the gas-phase dissociation NbFCl → NbCl + F
functional: B2GP-PLYP-D3(BJ)//ωB97X-D3(BJ)
remark: not checked against measurements
bond dissociation energy at 0 K: 6.52 eV

thermal atomic layer deposition of RhSi from RhH(PF$_{3}$)$_{4}$ and then SiH$_{2}$I$_{2}$ on the silicon-terminated RhSi(011) surface (MnP structure, b < a < c), doses: 10 Pa for 2 s then 100 Pa for 10 s, with 5 s purges
functional: a mean-field microkinetic model on r²SCAN+rVV10//rev-vdW-DF2 (worse than guessing on published processes)
remark: this model missed its lab check; growth from the precursor alone may be false; no growth of RhSi; that may be false, as this functional puts deposition too far uphill; not yet steady
net Rh growth per cycle (300 °C): 0.096 atoms/nm²
net Si growth per cycle (300 °C): 0.13 atoms/nm²

Pca2_1 ZrO$_{2}$ (011) slab in vacuum (8 cation layers), bulk P ∥ c, 1×2 cell, 1 × [F⁻(ads) on the +P face, substitutional F_O on the −P face] per 76 Å² cell
functional: PBEsol on r²SCAN+rVV10 geometries
remark: not checked against measurements; it may have no barrier to the lower form; only metastable
vacuum level at the polarization's positive face minus that at its negative face: 0.18 eV

amorphous SiO$_{2}$ with 4.1 OH/nm², MoOF4 adsorbed on a full inhibitor layer of acetic acid (bound by AcOH + OH* → C2H3O2* + H2O; 3.4 per nm²), less one molecule per cell,, A = 1.45 nm², P = 10 Pa
functional: transition-state theory on r²SCAN+rVV10
remark: not checked against measurements; one patch of a glass that a learned potential made; the slab has a lower form; with estimated vibrations
log10 of the equilibrium fractional coverage by the intact molecule, ignoring reactions (400 °C): -5.6

SiH$_{2}$Cl$_{2}$* dissociation to SiHCl$_{2}$* and H* on the Ni/Si-terminated NiSi(111) surface with 2.6 preadsorbed Si atoms per nm², cell cross-section 1.16 nm^2
functional: r²SCAN+rVV10//rev-vdW-DF2
remark: the same calculation in rev-vdW-DF2 missed its lab check on clean surfaces' barriers
activation barrier from the adsorbed reactant: 0.30 eV
reverse activation barrier from the separately adsorbed products: 1.14 eV
energy of the transition state relative to the gas-phase reactant: -0.10 eV

amorphous Si$_{3}$N$_{4}$ film surface with NH$_{2}$ and NH site densities of 4.3 and 4.3 nm⁻², respectively, reaction [C6H4N3]* + HfCl4 → Cl* + [C6H4N3]HfCl3 at a full inhibitor layer of benzotriazole (bound by benzotriazole + NH2* → C6H4N3* + NH3; 3.4 per nm²), less one molecule per cell,, simulation cell cross-section 1.16 nm²
functional: optB88-vdW//r²SCAN+rVV10
remark: not checked against measurements; its edge-sharing tetrahedra may be unusually reactive; one patch of a glass that a learned potential made; the slab has a lower form
reaction energy (from the separated reactants to the adsorbed products): -1.03 eV
reaction energy (from the separated reactants to the separated products): 0.37 eV

bare amorphous InGaZnO4, surface O atom (bonded to Ga, and to Al of the adsorbate; 0.4 Å below the adsorbate-free surface's top heavy atom) beside the adsorbed product of the step AlMe2* → AlMe* + Me* (earlier: AlMe3 monomer dissociates at its bond to Me), coverage 0.86 per nm²
functional: r²SCAN+rVV10
remark: one small patch, and a learned potential made the glass; the product may have lower forms
bond length O-Ga: 1.78 Å
bond length O-Al (to the adsorbate): 1.69 Å

rupture of the silicon–carbon bond of the low-k organosilicate model compound SiF$_{3}$-CH$_{3}$ by the F⁻ anion in an aqueous medium, 4 added explicit waters, c(etchant) = 1 mol/L, along the associative path
functional: ωB97M-V/SMD//B3LYP-D4
remark: this method missed its lab check; no saddle was found, so a constrained structure stands in for it; in ωB97M-V/SMD it lies below a neighboring minimum, so is no barrier from that side
Gibbs energy of the first transition state relative to the separated reactants (Si-F forms, 25 °C): 28.4 kJ/mol

NbI$_{5}$ adsorbate on NbSi$_{2}$(10$\bar{1}$2), Si-terminated
functional: detailed balance with unit sticking on RPBE//rev-vdW-DF2
remark: the same calculation in rev-vdW-DF2 missed its lab check on binding energies; some starts fell apart, so it may be short-lived
log10 of the desorption rate constant in s⁻¹ (200 °C): 2.8
log10 of the desorption rate constant in s⁻¹ (300 °C): 5.4
log10 of the desorption rate constant in s⁻¹ (400 °C): 7.2

alpha-germanium, substitutional lead impurity (Pb$_\text{Ge}$), uncharged
functional: HSE06 hybrid DFT
distance from Pb to Ge (the 4 nearest Ge): 2.63 Å
stretching force constant between Pb and Ge (the 4 nearest Ge): 7.5 eV/Å²

elementary step CH$_{3}$NH$_{2}$* + * → CH$_{2}$NH$_{2}$* + H* on tetragonal WSi$_{2}$(112) with Si termination
functional: harmonic transition-state theory on RPBE//rev-vdW-DF2
log10 of the forward rate constant in s⁻¹ (200 °C): -2.8
log10 of the forward rate constant in s⁻¹ (300 °C): 0.0
log10 of the forward rate constant in s⁻¹ (400 °C): 2.0
log10 of the backward rate constant in s⁻¹ (300 °C, per site at unit coverages): 0.1
log10 of the reaction probability per collision from the gas (300 °C): -10.9

an isolated pair of neutral Ar and Xe atoms, lowest electronic state found
functional: scalar-relativistic r²SCAN
energy of the next electron configuration found above the lowest (0.35 Å apart): 0.65 eV
energy of the next electron configuration found above the lowest (0.45 Å apart): 0.66 eV
energy of the next electron configuration found above the lowest (0.5 Å apart): 0.45 eV
energy of the next electron configuration found above the lowest (0.8 Å apart): 0.02 eV
energy of the next electron configuration found above the lowest (0.9 Å apart): 0.79 eV
energy of the next electron configuration found above the lowest (1 Å apart): 0.69 eV

layer of (100)-oriented o-HfO$_{2}$ with an amorphous Al$_{2}$O$_{3}$ underlayer, model's 5 O atoms bonded to two Al and two Hf in the amorphous Al2O3 in a stack
functional: PBEsol on HSE06 geometries
remark: atoms' shifts narrowly missed their lab check; one small model of the interface; the band offset between the layers probably has the wrong sign
mean initial-state O 1s binding-energy shift (relative to the mean line inside the orthorhombic HfO2): -0.06 eV
lowest initial-state O 1s binding-energy shift (relative to the mean line inside the orthorhombic HfO2): -0.27 eV
highest initial-state O 1s binding-energy shift (relative to the mean line inside the orthorhombic HfO2): 0.36 eV

reaction Ir(MeCp)* + H* → Ir* + MeCpH* on Ir(211), MeCpH: 1-methylcyclopentadiene
functional: optB88-vdW//rev-vdW-DF2
remark: the same calculation in rev-vdW-DF2 missed its lab check; the saddle is only one stage's, and another may be higher; the barrier may be too low, as DFT didn't follow the whole path; DFT didn't follow the whole path
activation barrier from the separately adsorbed reactants: 1.47 eV

*Al(CH$_{3}$)Cl → *Al(CH$_{3}$) + *Cl over Rh(111)
functional: RPBE//rev-vdW-DF2
remark: this method puts whole depositions too far uphill
reaction energy (each species adsorbed separately): -0.05 eV

adsorbed Al(CH$_{3}$) on the Al-terminated (001) surface of θ-CuAl$_{2}$, cell cross-section 1.46 nm^2
functional: optB88-vdW//rev-vdW-DF2
remark: not checked against measurements; at best metastable in rev-vdW-DF2
mean formation energy per adsorbate (10.9 per nm², against Al(s), CH4(g) and H2(g)): 0.53 eV